Computed values

compound  space group  method  result  experimental value
CsK3Ag4O4  Imm2  DFT-LDA  maximum zone-centre phonon frequency ω_max of the modelled cell 533.8 1/cm; energy of mixing ΔE_mix (reference states: CsAgO and KAgO, both in space group I4/mmm) 22.32 meV per atom  -
InGaO3  #148  PBE+D3  calculated Eg (direct) 1.988 eV  InGaO3 (β-Ga2O3 type, C2/m): band gap = 3.3 eV (approximate)